Simulation summary

HSE06 predicts that Ca_Hf-Ti_Hf in baddeleyite-type hafnia (charge -1, spin 1/2, about C1 symmetry, nucleus: Hf with 7 O at 1.98 to 2.30 Å, 2.18 Å from the atom with the most spin) (remark: this charge is never the stable one; the isotropic part lacks core polarization) has a principal ¹⁷⁷Hf hyperfine value (smallest in size) of -19.3 MHz, a principal ¹⁷⁷Hf hyperfine value (middle in size) of -20.7 MHz and a principal ¹⁷⁷Hf hyperfine value (largest in size) of -22.1 MHz.
RPBE//rev-vdW-DF2 gives the reaction hfac* + HCOOH* → Hhfac* + HCOO* on Ir(100) (Hhfac: hexafluoroacetylacetone (enol), hfac: hexafluoroacetylacetonate) (remark: not checked against measurements) a reaction energy (each species adsorbed separately) of -0.44 eV.
r2SCAN + T-matrix and Boltzmann transport gives the point defect Ca_C in 4H-silicon carbide (space group P63mc, no. 186) (4H stacking, hexagonal C position, Q = +2, Ca relaxed off-centre, free-carrier scattering not included, orientation-averaged) (remark: this method missed its lab check on dopants that give free carriers; the defect's scattering is probably a little low; may not be converged in the phonon mesh; rough, as its electronic state depends on the k-points) a threshold defect concentration (lowering the lattice thermal conductivity at 300 K by 10%) of 1.6e+18 cm⁻³ and a threshold defect concentration (lowering the lattice thermal conductivity at 300 K by 50%) of 3.3e+19 cm⁻³.
r2SCAN+rVV10//rev-vdW-DF2 predicts that CH3CHO adsorbed on the (100) facet of NiAl with Al as the terminating layer (remark: the same calculation in rev-vdW-DF2 missed its lab check on binding energies) has a harmonic free energy of adsorption at 10 Pa (200 °C) of -1.30 eV, a harmonic free energy of adsorption at 10 Pa (300 °C) of -1.02 eV and a harmonic free energy of adsorption at 10 Pa (400 °C) of -0.75 eV.
DD-r2SCAN + one-dimensional multiphonon theory with HSE06 coupling predicts that the point defect Ir_Al in 2H-aluminum nitride (total magnetization (μB): 2 for q = 0, 3 for q = -1) (remark: depends on where the coupling is taken; such values missed their lab check badly, and real capture can be far faster) has a direct multiphonon capture cross-section at 300 K (electron capture at charge 0) of 4.2e-23 cm².
harmonic transition-state theory on rev-vdW-DF2 predicts that the reaction Ta(CH3)3(NH)Cl2* + H* → Ta(CH3)2(NH)Cl2* + CH4* on N-terminated ε-TaN(10-11) (remark: this method missed its lab check on barriers; the path may rise further; a lower path, on which other bonds change too, may exist; only an estimate, as no saddle converged) has a log10 of the forward rate constant in s⁻¹ (200 °C, per site at unit coverages) of -5.0, a log10 of the forward rate constant in s⁻¹ (300 °C, per site at unit coverages) of -1.7, a log10 of the forward rate constant in s⁻¹ (400 °C, per site at unit coverages) of 0.7 and a log10 of the backward rate constant in s⁻¹ (300 °C, per site at unit coverages) of -10.8.
HSE06-D3(BJ) on r2SCAN+rVV10 geometries predicts that an AP-stacked bilayer of GaSe-structured AlTe with the AbbA CbbC stacking sequence (site letters run upward through the stack, cations lowercase and anions uppercase) (remark: not checked against measurements; sensitive to the layer spacing, which this method didn't relax) has an energy relative to AbbA BaaB stacking of -2.18 meV per unit cell.
TASK on r2SCAN geometries gives sulfur-doped 3C-SiC (F-43m) with [S_Si] = 7.6×10²⁰ cm⁻³ (1.56% of that sublattice) (neutral dopant in a -43m configuration, repeated periodically, cell clamped at the dopant-free r2SCAN lattice, SO coupling ignored) (remark: the same calculation in HSE06 missed its lab check; another form is close in energy, and other methods may prefer it) an optical effective mass (undoped host with as many electrons in rigid bands) of 0.348 m_e and a unscreened plasma energy (undoped host with as many electrons in rigid bands) of 2.45 eV.
r2SCAN gives one helium atom introduced into the amorphous TaN structure (mean across simulation boxes, uncorrected for zero-point motion) (remark: not checked against measurements; one hop may have a higher saddle; an unconverged hop may be higher; the chain of hops may not join up in DFT; for H in metallic glasses such barriers are mostly above the measured ones; a learned potential made the glass) an activation energy of permeation (per atom, from He gas) of 3.87 eV and an activation energy of diffusion of 3.17 eV.
PBEsol gives the band of the symmetric C-H stretch of CH3 bonded to N (one mode per cell) at the reacting site after the step O-H* + (O)2Hf(NEtMe)2* → (O)3Hf(NEtMe)* + HNEtMe (earlier: Hf(NEtMe)4 binds at O-H and loses NEtMe as HNEtMe, then the grafted group loses NEtMe as HNEtMe to another O-H) on amorphous SiO2 with a surface OH density of 4.1 nm⁻² (slab model with a cell area of 1.5 nm²) (remark: not checked against measurements; one small patch, and a learned potential made the glass; the product may have lower forms) an infrared intensity (per cell, field normal to the surface) of 40 km/mol.
r2SCAN gives cleavage along a (100) plane doped with Cu at Mo sites in molybdenum (Mo) (space group Im-3m, no. 229) (Cu coverage 2.52 atoms nm⁻² or 1 per 4 primitive 1×1 cells, no net cell charge, cleavage through a 1.58 Å interlayer gap) (remark: r2SCAN probably overstates the clean faces' magnetism) a rigid separation energy (at a rigid opening of 0.25 Å) of 0.374 J/m², a rigid separation energy (at a rigid opening of 0.45 Å) of 1.023 J/m², a rigid separation energy (at a rigid opening of 0.65 Å) of 1.789 J/m², a rigid separation energy (at a rigid opening of 0.9 Å) of 2.737 J/m², a rigid separation energy (at a rigid opening of 1.4 Å) of 4.280 J/m² and a rigid separation energy (at a rigid opening of 2.2 Å) of 5.660 J/m².
PBEsol (partly with r2SCAN force constants) + T-matrix and Boltzmann transport predicts that the point defect Cr_In in indium gallium zinc oxide (ZnInGaO4) (space group R3m, no. 160) (host modeled as ordered, neutral charge state, 2S = 3, 1E20 defects/cc, temperature 300 K, relaxation-time approx.) (remark: the same calculation in r2SCAN missed its lab check; leaves out scattering by the defect's spin or reorientation; the real, disordered material conducts heat much less well) has a phonon mean free path (below which 50% of the heat is carried) of 190 nm.
optB88-vdW//rev-vdW-DF2 gives H2/RuAl(100) (Al termination, N(CH3)2 precoverage 3.7 nm⁻²) (periodic surface cell of 1.07 square nanometres) (remark: the same calculation in rev-vdW-DF2 missed its lab check on clean surfaces; the layer rearranges into a lower form than its reference) an adsorption energy (negative if bound) of -0.08 eV and a change in adsorption energy from the clean surface (positive if weaker) of -0.02 eV.
r2SCAN predicts that an O atom (bonded to 3 Ga; 3.09 Å from the defect) at an O vacancy (charge +2; the missing O was bonded to 3 Ga; nearest metals Ga at 2.1 Å, Ga at 2.5 Å, Ga at 2.8 Å, Ga at 3.1 Å and Ga at 3.2 Å) in amorphous In-Ga-O with In:Ga = 1:5 (remark: such values missed their lab check; a learned potential made the glass) has a quadrupole coupling C_Q of ¹⁷O of 4.09 MHz and a field-gradient asymmetry η of 0.47.
HSE06 ΔSCF on r2SCAN geometries predicts that As_N-Zn_Ga in wurtzite gallium nitride (space group P63mc, no. 186) (charge +1, atom: Ga with 3 N at 1.91 to 1.94 Å and 1 As at 2.30 Å, 2.3 Å from the defect) (remark: such values missed their lab check, which had only other elements; the ground state's spin is unsure) has a core-level Ga 2p binding-energy shift (relative to the perfect crystal) of 0.48 eV.
r2SCAN ΔSCF on r2SCAN+rVV10 geometries gives a surface Ti atom (bonded to 5 N, and to O of the adsorbate; 0.1 Å below the adsorbate-free surface's top heavy atom; one of 2 alike) beside intact adsorbed RuCpEt(CO)2 on bare TiN(100) (coverage 0.86 per nm²) (remark: its lab check passed, but had no case like this) a core-level Ti 2p3/2 binding-energy shift (relative to the substrate's own line) of 0.24 eV, an initial-state part of the Ti 2p3/2 shift (relative to the substrate's own line) of 0.35 eV and a final-state (screening) part of the Ti 2p3/2 shift (relative to the substrate's own line) of -0.11 eV.
rev-vdW-DF2 predicts that CO2(a) → CO(a) + O(a) on the Rh(111) surface with a preadsorbed oxygen density of 9.9 atoms/nm² (periodic surface cell of 1.01 square nanometres) (remark: not checked against measurements; the layer rearranges into a higher form than its reference, and a lower one may exist; the search may have missed a lower arrangement of the layer) has a reaction energy (each species adsorbed separately) of 1.16 eV.
LAK on r2SCAN geometries gives an O atom (bonded to 2 Ga and 1 Zn; 3.55 Å from the defect) at an O vacancy (charge 0; the missing O was bonded to 1 Ga and 3 Zn; nearest metals Zn at 1.5 Å, Zn at 1.6 Å, Zn at 1.9 Å, Ga at 1.9 Å and Zn at 3.7 Å) in amorphous Ga-Zn-O with Ga:Zn = 1:1 (remark: such values missed their lab check; a learned potential made the glass; the sign means little, as η is near 1) a quadrupole coupling C_Q of ¹⁷O of -4.22 MHz.
G0W0@ωB97X-D3(BJ)//ωB97X-D3(BJ) predicts that gaseous SnF2(NH2) (name: amidodifluorotin) (remark: not checked against measurements) has a binding energy of occupied level 1 (counted from the highest, with levels of like energy grouped) of 9.8 eV, a binding energy of occupied level 2 (counted from the highest, with levels of like energy grouped) of 11.0 eV, a binding energy of occupied level 3 (counted from the highest, with levels of like energy grouped) of 12.0 eV, a binding energy of occupied level 4 (counted from the highest, with levels of like energy grouped) of 13.8 eV, a binding energy of occupied level 5 (counted from the highest, with levels of like energy grouped) of 14.0 eV and a binding energy of occupied level 6 (counted from the highest, with levels of like energy grouped) of 14.5 eV.
r2SCAN predicts that a Zn atom (bonded to 4 O; 3.50 Å from the defect) at an O vacancy with one H 2.5 Å away (charge -1; as H on metal; the missing O was bonded to 2 In and 2 Zn; the metals nearest to the vacant site are In at 1.6 Å, In at 1.9 Å, In at 2.5 Å, Zn at 2.5 Å and Zn at 2.8 Å) in a-InGaZnO (In:Ga:Zn = 5:1:6) (remark: such values missed their lab check; a learned potential made the glass; it may ionize in a larger cell; metals trap two of the electrons, and in HSE06 such forms are almost never as stable as charge +1; includes a lasting rearrangement of the glass; the sign means little, as η is near 1) has a quadrupole coupling C_Q of ⁶⁷Zn of 10.4 MHz and a field-gradient asymmetry η of 0.98.
r2SCAN+rVV10 on r2SCAN geometries gives an extra Ru atom in amorphous Sc2O3 (Fermi level at mid-gap) (remark: not checked against measurements; a learned potential made the glass) a most stable charge state of 2 e.
HISS gives Zn substituting for the Ga of a Ga dangling bond with three N back-bonds near the interface of Si3N4 on the polar faces of GaN (depth 0.6 Å in the GaN, Ga-polar (0001) face against Si3N4, interface 1) (remark: one site in one model; a hybrid's energy for a metal is a doubtful reference; not checked against measurements) a passivation reaction energy (negative if exothermic) exchanging atoms with hcp Zn and α-Ga (Fermi level at mid-gap of GaN) of 0.45 eV.
RPBE//rev-vdW-DF2 gives the reaction CH3NH2* → CH2NH2* + H* on Al/Cu-terminated θ-CuAl2(101) (remark: not checked against measurements) a reaction energy (each species adsorbed separately) of 0.54 eV.
r2SCAN+rVV10//rev-vdW-DF2 predicts that HCOOH(ads) → HCOO(ads) + H(ads) on acetylacetonate-covered Ru(0001) (2.5 ligands/nm²) (1.59 nm² cell, acac: acetylacetonate) (remark: the same calculation in rev-vdW-DF2 missed its lab check on clean surfaces' barriers) has an activation barrier from the adsorbed reactant of 0.47 eV and a reverse activation barrier from the separately adsorbed products of 1.84 eV.
rev-vdW-DF2 with HSE06 band edges predicts that the point defect Sb_Ge in Ge4SSe3 (space group P-1, no. 2) (ordered alloy, Wyckoff site 2i with 1 S and 2 Se neighbors at an average distance of 2.53 Å, chemical potentials of the pure elements) (remark: not checked against measurements) has a formation energy with Fermi level in mid gap of 0.58 eV and a most stable charge with Fermi level in mid gap of 1 e.
r2SCAN+rVV10 gives molybdenum cluster (n = 5) on a bare IrO2(110) substrate (remark: the thin slab distorts; this method missed its lab check; reactions weren't searched for, so a lower one may exist) an energy of a form that breaks surface bonds, relative to the lowest intact form of -1.36 eV.
HSE06 predicts that La on Al's site next to Zn on Al's site in alpha-Al2O3 (space group R-3c) (charge 0, spin 1/2, about C1 symmetry, nucleus: La with 10 O at 2.14 to 3.00 Å, part of the defect, 4.12 Å from the atom with the most spin) has a net spin on the atom (in its Voronoi cell) of 0.026 electrons, a net s spin on the atom (in its PAW sphere) of 0.002 electrons, a net p spin on the atom (in its PAW sphere) of 0.016 electrons, a net d spin on the atom (in its PAW sphere) of 0.008 electrons and a net f spin on the atom (in its PAW sphere) of 0.002 electrons.
r2SCAN+rVV10 predicts that the reaction O-Ta(NtBu)(NEt2)2* + H2O → O-Ta(NtBu)(NEt2)(OH)* + HNEt2 (co-reactant's ligand exchange; following O-H* + Ta(NtBu)(NEt2)3 → O-Ta(NtBu)(NEt2)2* + HNEt2; the grafted Ta is bonded to one O of the surface) on a-Ta2O5 with 4.7 OH/nm² (1.27 nm² simulation cell) (remark: one patch of a glass that a learned potential made; the starting surface has a lower form) has a length of the new Ta-O bond in the product of 1.91 Å.
HSE06 (relaxed in HSE06) predicts that H_i in a-In-Al-Zn-O (In:Al:Zn = 3:1:2) (remark: a learned potential made the glass; not checked against measurements; leaves out levels buried in the valence band; some of its traps are shallow in r2SCAN, and may ionise in a larger cell) has a standard deviation over sites of the filled Kohn-Sham defect level (charge -1, as a hydroxyl beside two trapped electrons) of 0.34 eV.
HSE06 gives As_Ga-Te_As in zincblende gallium arsenide (space group F-43m, no. 216) (charge 0, spin 1/2, about C3v symmetry, nucleus: As with 4 Ga at 2.44 to 2.45 Å, 5.53 Å from the atom with the most spin, mean of 3 alike) a quadrupole coupling eQVzz/h of ⁷⁵As of -13.3 MHz, a field-gradient asymmetry η of 0.26, a net spin on the atom (in its Voronoi cell) of 0.013 electrons, a net s spin on the atom (in its PAW sphere) of 0.002 electrons and a net p spin on the atom (in its PAW sphere) of 0.005 electrons.
HISS gives a C dangling bond (backed by three C) near the interface of SiO2 on diamond(111) (0.7 Å into the diamond from interface 2, total charge 0, reaction: C• + H2 → C-H + H) (remark: one path at one site in one model; not checked against measurements) an energy of the initial state relative to the neutral dangling bond alone and H2 in the gas of 0.15 eV, an energy of the transition state relative to the neutral dangling bond alone and H2 in the gas of 0.70 eV, an energy of the final state relative to the neutral dangling bond alone and H2 in the gas of 0.07 eV and a reaction energy from separated reactants to separated products of -0.03 eV.
ωB97M-V//ωB97X-D3(BJ) gives the gas-phase dissociation SeH(hmds)⁺ → SeH + hmds⁺ (rearranged) (hmds: bis(trimethylsilyl)amido) (remark: not checked against measurements) a dissociation energy at 0 K of 0.73 eV.